Zn2P4O12·8H2O (P-1) was studied in DFT (r2SCAN), where its E(VB) − E(VB−1) equals 0.01 eV.